r²SCAN+U+rVV10 predicts that Co2TlKCl6 (C2/c) has a net moment of 0.0 μB/atom.
r2SCAN gives Pt5Au (P4/mmm) a net moment of 0.3 μB/atom.
r2SCAN predicts that Ca2Sr3Ba4 (C2/m) has a net moment of 0.0 μB/atom.
r2SCAN predicts that Pu2ThCeP4 (P2/m) has a net moment of 0.0 μB/atom.
r2SCAN gives Rh2MgLi2O6 (C2/m) a net moment of 0.0 μB/atom.
r2SCAN predicts that Cu4TiMg (P4/mmm) has a net moment of 0.0 μB/atom.
r2SCAN predicts that Am2RaCs2O7 (I4/mmm) has a net moment of 0.0 μB/atom.
r²SCAN+rVV10 gives PaGa2SrI8 (P2/m) a net moment of 0.1 μB/atom.
r2SCAN gives AlZnCu2S4 (I-42m) a net moment of 0.0 μB/atom.
r2SCAN gives Al2Mo2V5 (P-1) a net moment of 0.0 μB/atom.
r2SCAN gives Li3CeSe3 (R-3) a net moment of 0.0 μB/atom.
r2SCAN predicts that VRuAgO6 (C2/c) has a net moment of 0.0 μB/atom.